{"compound": "wurtzite zinc oxide", "system": "Bi at the Zn position, in the q = +1 charge state", "method": "DFT (PBEsol)", "smallest eigenvalue of the on-site force-constant matrix of Bi [eV/Å²]": 16.1, "on-site force constant of Bi along the intermediate principal axis [eV/Å²]": 17.2, "on-site force constant of Bi along the stiffest direction [eV/Å²]": 17.2}